Simulation summary

Crystal, Symmetry, Method, Remark, ω_max(Γ) [cm-1]
Sr3TiMo2O9 (strontium titanium molybdenum oxide), C2, r²SCAN+U, without LO-TO splitting, 808